HgB2C8N8 in P-3m1, +1.5% biaxial strain in the (0001) plane by DFT (LDA) → calculated smallest direct gap 4.681 eV
monoclinic BaAu₂SnO₂Se₂ in C2 by DFT-PBEsol → m_e* 0.45 m_e